Computed values

According to harmonic transition-state theory on rev-vdW-DF2, the surface reaction N2H4* → NH2NH* + H* over Ru(0001) in the presence of 1.9 adsorbed acac groups per nm² (1.59 nm² cell, acac: acetylacetonate) (remark: this method missed its lab check on clean surfaces' barriers; the barrier may be far too high, as the path may not begin at the reactant's lowest pose) has a log10 of the forward rate constant in s⁻¹ (200 °C) of 0.9, a log10 of the forward rate constant in s⁻¹ (300 °C) of 3.2, a log10 of the forward rate constant in s⁻¹ (400 °C) of 4.8 and a log10 of the backward rate constant in s⁻¹ (300 °C, per site at unit coverages) of 1.9. According to optB88-vdW//rev-vdW-DF2, the reaction WOF4* + SiCl3* → WOF3* + SiCl3F* on Si-terminated tetragonal WSi2(112) (remark: this method puts whole depositions too far uphill) has a reaction energy (each species adsorbed separately) of -1.06 eV. According to RPBE//r2SCAN+rVV10, the reaction SiH2Cl* → SiH2* + Cl* (decomposition of an adsorbed fragment; the group's Cl moves to a surface Si atom that is three or more bonds from its site, and its Si atom bonds to a surface Si atom that is bonded to its site) at two neighbouring rebonded atoms at a step's foot (Si-SiH2Cl and Si-Cl) on otherwise bare Si(001)-2×1 surface with rebonded SB-type steps (periodic surface cell, 4.73 nm²) (remark: not checked against measurements; a bare dimer is flat rather than buckled in some state; its electronic state is in doubt; the steps were kept buckled, though a level form with spins is lower in some methods) has a reaction energy of -0.16 eV and a reaction energy (to the product, at the best site found) of -0.09 eV. According to r2SCAN+rVV10 on rescaled rev-vdW-DF2 geometries, one C atom filling a single Co vacancy 2.1 Å beneath the Al/Co-terminated (110) facet of CoAl (optimized geometry has C off its nominal site) (remark: the same calculation in rev-vdW-DF2 missed its lab check on pure metals; the slab may have a lower magnetic state) has a substitution energy (C taken from gaseous CH4 minus 2 H2, Co returned to ferromagnetic solid Co) of 3.87 eV and a segregation energy (from the like site 4.1 Å deep, negative if this site is favored) of -1.90 eV. At the HSE06 + Boltzmann transport with a constant relaxation time level, La3Ni4Ga2 in C2/m, monoclinic (r²SCAN geometry, b < c < a setting) (remark: the same calculation in r2SCAN missed its lab check on Hall coefficients for a constant mean free path) shows an ordinary weak-field Hall coefficient at 295 K (negative if electron-like) (averaged over directions) of 1.94 ×10⁻¹⁰ m³/C. At the LAK on r2SCAN geometries level, a Ga atom (bonded to 4 O; 3.71 Å from the defect) at interstitial H (charge -1; as H on metal; nearest metals In at 1.8 Å, Ga at 2.7 Å, In at 2.9 Å, Ga at 3.3 Å and Ga at 3.7 Å) in In-Ga-Zn oxide (amorphous, 2:2:1 metal atomic ratio) (remark: such values missed their lab check; a learned potential made the glass; usually not the lowest form at this charge; includes a lasting rearrangement of the glass) shows a quadrupole coupling C_Q of ⁷¹Ga of -17.7 MHz. At the r2SCAN on HSE06 geometries level, a vacancy of Ga in beta-Ga2O3 in C2/m (charge +2, spin 3/2, on the Ga site with 4 O at a mean 1.84 Å, about C1 symmetry, nucleus: Ga with 6 O at 1.92 to 2.09 Å, 2.0 Å from the atom with the most spin) (remark: a lower, rearranged state exists; the state is in doubt; the ground state is unsure; the isotropic part lacks core polarization; in a test radical the isotropic part was over 25% off the all-electron value) shows an isotropic ⁶⁹Ga hyperfine coupling a of -27.1 MHz and an axial ⁶⁹Ga hyperfine coupling b (A∥ = a + 2b) of -0.36 MHz. At the r2SCAN+rVV10 level, the reaction O-Hf(C5H5)(NMe2)2* + H2O → O-Hf(C5H5)(NMe2)(OH)* + HNMe2 (co-reactant's ligand exchange; following O-H* + HfCp(NMe2)3 → O-Hf(C5H5)(NMe2)2* + HNMe2; the grafted Hf is bonded to two O of the surface) on hydroxylated m-HfO2(-111), OH_t = 2.3 nm⁻² and OH_br = 2.3 nm⁻² (t = terminal, br = bridging) (periodic surface cell, 1.31 nm²) shows a length of the new Hf-O bond in the product of 2.10 Å. According to HSE06, an O vacancy near the interface of monoclinic HfO2(001) on amorphous SiO2 (6.2 Å into the amorphous SiO2 from interface 2, at a site bonded to 2 Si, Fermi level at the VBM of monoclinic HfO2, against O2 molecules) (remark: one site in one model; includes a wider rearrangement of the stack; not checked against measurements) has a formation energy (charge +1) of 3.38 eV. At the r²SCAN level, an O atom (bonded to 1 Ga and 3 Zn; 3.04 Å from the defect) at interstitial H (charge -1; as a hydroxyl; nearest metals Zn at 2.5 Å, Zn at 2.5 Å, Zn at 2.6 Å, Ga at 2.7 Å and In at 2.8 Å) in In-Ga-Zn oxide (amorphous, 1:1:2 metal atomic ratio) (remark: such values missed their lab check; a learned potential made the glass; metals trap two of the electrons, and in HSE06 such forms are almost never as stable as charge +1; includes a lasting rearrangement of the glass) shows a quadrupole coupling C_Q of ¹⁷O of -1.68 MHz and a field-gradient asymmetry η of 0.52. According to rev-vdW-DF2//r2SCAN+rVV10, EtOH adsorbed on fluorinated α-Al2O3(0001), with 15.3 bridging F per nm² (coverage 0.73 per nm², intact) (remark: not checked against measurements) has an adsorption energy (negative if bound) of -0.23 eV. At the PBEsol level, anatase TiO2 with 1 Lu for Ti and 1 interstitial H in 8 formula units (lowest arrangement found, stress-free, space group Cm, the ideal anatase cell's axes a ≤ b) (remark: not checked against measurements; the cell is polar, so this may be a frozen ferroelectric's response; includes local shifts around the defects) shows an ionic polarization from formal charges of 4.4 μC/cm². At the PBEsol on rescaled r2SCAN geometries level, an unsupported (110) film with a thickness of 1.05 nm, made of RuAl in Pm-3m, cubic (thickness: 5 atomic layers, top-side adsorbate: ordered F at 7.9 atoms/nm², temperature: 300 K, transport direction: [1-10]) (remark: not checked against measurements; functionals differ widely on its moments) shows a ballistic conductance per width of 10.5 G₀/nm, a ballistic conductance per cross-sectional area of 0.770 ×10¹⁵ S/m², a ratio to the bulk's ballistic conductance per area of 0.562, a ratio to the bulk's conductivity (at the same constant relaxation time) of 0.342 and a ratio to the clean film's ballistic conductance (along the same crystal direction) of 0.835. At the r²SCAN level, B substituting for Cu in cuprite (Cu2O) shows a distance from the B atom to its nearest neighbour, O (charge +2) of 1.38 Å, a displacement of the B atom from the lattice site (charge +2) of 0.72 Å, a distance from the B atom to its nearest neighbour, O (charge +1) of 1.41 Å, a displacement of the B atom from the lattice site (charge +1) of 0.67 Å, a distance from the B atom to its nearest neighbour, O (charge 0) of 1.42 Å and a displacement of the B atom from the lattice site (charge 0) of 0.53 Å. According to CCSD(T)//ωB97X-D3(BJ), the gas-phase dissociative ionization e⁻ + ZrF(OH)3 → Zr(OH)3 + F⁺ + 2 e⁻ (remark: not checked against measurements) has a thermochemical threshold energy at 0 K of 24.03 eV. At the ωB97X-D3(BJ) level, the gas-phase reaction between ScBr3 and SiH3 yielding ScBr2 and SiH3Br by abstraction shows an activation entropy at 298 K and 1 bar (from separated reactants, doublet path) of -149.3 J/(mol K) and a zero-point contribution to the activation enthalpy (from separated reactants, doublet path) of 7.0 kJ/mol. At the rev-vdW-DF2 level, cyclo[CH2CH2CH2CHCH]* → cyclo[CH2CH2CHCHCH]* + H* on Ni(111) (remark: this method missed its lab check) shows an activation barrier from the adsorbed reactant of 0.37 eV and an energy of the transition state relative to the gas-phase reactant of -0.76 eV. According to ωB97X-D3(BJ), the gas-phase abstraction Ir(EtCp)(chd) + CH3 → Ir(cyclo[C(CH2CH2)CHCHCHCH])(chd) + CH4 (chd: 1,3-cyclohexadiene) has a Hirshfeld charge on the Ir in the first product of 0.15 e, a C-H distance (new bond in the second product) of 1.10 Å, a C-H Mayer bond order (new bond in the second product) of 1.00 and a Hirshfeld charge on the C in the second product of -0.17 e. At the RPBE on r2SCAN geometries level, Ru substituting for Nb in amorphous NbN (averaged over sites) (remark: not checked against measurements; a learned potential made the glass) shows a substitution energy (against bulk Ru and bulk Nb) of 2.21 eV. According to HSE06, a Hf atom (bonded to 8 O at 2.09 to 2.74 Å; 3.0 Å into the amorphous HfO2 from the interface at the N face (000-1) of GaN) in a stack of HfO2 on (0001) GaN (remark: one small model of the interface) has an intrinsic-atomic-orbital (IAO) charge of Hf (ground state) of 1.64 e. According to transition-state theory on optB88-vdW//r2SCAN+rVV10, bis(ethylbenzene)molybdenum adsorbed on a full inhibitor layer of trimethoxy(propyl)silane (bound by Si(nPr)(OMe)3 → SiC5H13O2* + CH3O*; 1.7 per nm²) on clean (100)-oriented TiN surface (simulation cell cross-section 1.78 nm²) (remark: not checked against measurements; with estimated vibrations) has a log10 of the rate constant of molecular desorption in s⁻¹ (150 °C) of 9.7, a log10 of the rate constant of molecular desorption in s⁻¹ (250 °C) of 11.4 and a log10 of the rate constant of molecular desorption in s⁻¹ (350 °C) of 12.5. According to B3LYP-D4/C-PCM, the wet chemical oxidation of the Si-Si bond of Si(SiH3)(OH)F-SiH3 (Si cluster model) with aqueous H2O2 (explicit solvation by 3 extra waters, 1 molar etchant, oxidation in more than one elementary step) (remark: this method missed its lab check) has a Gibbs energy rise at 25 °C (between the two points that set ωB97M-V's barrier) of 70.9 kJ/mol. According to detailed balance with unit sticking on optB88-vdW//rev-vdW-DF2, SiF4 adsorbed on the Si-terminated NiSi2(111) surface (remark: the same calculation in rev-vdW-DF2 missed its lab check on binding energies) has a log10 of the desorption rate constant in s⁻¹ (200 °C) of 12.4, a log10 of the desorption rate constant in s⁻¹ (300 °C) of 12.7 and a log10 of the desorption rate constant in s⁻¹ (400 °C) of 12.9. According to r2SCAN+rVV10, a shorted FeCAP made of (001)-oriented Pca21 Hf0.5Zr0.5O2 and Pt(111) electrodes (8 cation planes thick, ordered alloy, fcc Pt strained to fit the film, abrupt single-domain model, polarization counted from cubic fluorite, polarized from bottom to top, with one O moved from the film's outermost layer into the electrode at the bottom interface, one per 53 Å², neutral cell, planes counted from the interface that the polarization points away from) (remark: not checked against measurements; the electrode is strained by up to 5.7%; an electrode reconstructed) has an out-of-plane polar cation-anion offset in cation plane 2 of 0.31 Å, an out-of-plane polar cation-anion offset in cation plane 3 of 0.32 Å, an out-of-plane polar cation-anion offset in cation plane 4 of 0.32 Å, an out-of-plane polar cation-anion offset in cation plane 5 of 0.32 Å, an out-of-plane polar cation-anion offset in cation plane 6 of 0.33 Å and an out-of-plane polar cation-anion offset in cation plane 7 of 0.35 Å. At the PBEsol level, the step running along the [1-10] direction on the (110) facet of MoSi2 (C11b structure, unreconstructed, one layer high, from the vicinal (2 2 -1) surface with terraces 15.6 Å wide, lowest-energy edge termination in PBEsol at midway chemical potentials, whose least coordinated atom is Si with 5 neighbours, with 1 more Si atom per period than the crystal and its terraces would have, for the Si atom with 9 neighbours within 3.13 Å) shows an outward displacement from the bulk site (normal to the vicinal surface) of 0.19 Å and a mean change in its bond lengths from the bulk of 1.3 %. According to r2SCAN+rVV10, Ag4 cluster on Ag(111) (energetically preferred flat adsorption geometry) has a shortest Ag-Ag distance within the cluster of 2.80 Å, a shortest distance to a surface Ag atom of 2.76 Å, a net Bader charge on the cluster of 0.00 e, a net Hirshfeld spin moment on the cluster of 0.0 μB and an adhesion energy against the free cluster frozen in this shape (positive if bound) of 5.73 eV. According to r2SCAN + SOC + Boltzmann transport with a constant relaxation time, Ca2Cu2Ga in Immm, orthorhombic (crystal structure from r²SCAN, cell edges a, b, c in order of increasing length) (remark: the same calculation in r2SCAN missed its lab check on Hall coefficients for a constant mean free path; the mean Hall coefficient's sign depends on the scattering that is assumed; so anisotropic that a polycrystal's value can lie far from the mean) has an ordinary weak-field Hall coefficient at 295 K (negative if electron-like) (field along a) of -2.81 ×10⁻¹⁰ m³/C, an ordinary weak-field Hall coefficient at 295 K (negative if electron-like) (field along b) of 0.842 ×10⁻¹⁰ m³/C, an ordinary weak-field Hall coefficient at 295 K (negative if electron-like) (field along c) of 1.41 ×10⁻¹⁰ m³/C and an ordinary weak-field Hall coefficient at 295 K (negative if electron-like) (averaged over directions) of -0.184 ×10⁻¹⁰ m³/C. According to LDA, polar orthorhombic (Pca21) ZrO2 with Y on 6.25% of the cation sites and compensating vacancies on 1.56% of the O sites ((001) layer biaxially strained by 0%, one Zr30Y2O63 quasirandom cell, no configurational averaging) (remark: not checked against measurements) has a mean static permittivity (at fixed strain) of 25.0, a static permittivity normal to the film (at fixed strain) of 27.6, a mean optical permittivity of 5.40, a static permittivity along the long axis a (at fixed strain) of 21.0, a static permittivity along b (at fixed strain) of 26.3 and a static permittivity along the polar axis c (at fixed strain) of 27.6. According to PBEsol, (Ca, Ti)-codoped w-AlN with Ca on 8.33% and Ti on 8.33% of cation sites ((0001) layer biaxially strained by -2%, one Al40Ca4Ti4N48 quasirandom cell, no configurational averaging) (remark: not checked against measurements) has a longitudinal sound speed along c at open circuit of 10.00 km/s. At the transition-state theory on r2SCAN+rVV10 level, MoCl5 adsorbed on a full inhibitor layer of isopropanol (bound by iPrOH → C3H7O* + ½ H2; 3.9 per nm²), less one molecule per cell, on bare molybdenum(110) (simulation cell cross-section 1.54 nm²) (remark: not checked against measurements; the inhibitors move aside, over an unknown barrier; with estimated vibrations) shows a Arrhenius activation energy of molecular desorption (400 °C) of 5.32 eV, a log10 of the prefactor of molecular desorption in s⁻¹ (400 °C) of 18.1, a log10 of the rate constant of molecular desorption in s⁻¹ (250 °C) of -33.3, a log10 of the rate constant of molecular desorption in s⁻¹ (400 °C) of -21.8 and a log10 of the rate constant of molecular desorption in s⁻¹ (550 °C) of -14.6. At the RPBE level, the (101) twin boundary in C54 TiSi2 (with a the shortest axis and c the longest) (remark: not checked against measurements) shows a grain boundary energy of 0.289 J/m². According to CCSD(T)//ωB97X-D3(BJ), the dissociation of an isolated ZrF(OH) molecule into Zr(OH) and F⁻ upon capture of a free electron (remark: not checked against measurements; a ground state's spin is unsure) has a thermochemical threshold energy at 0 K of 3.19 eV.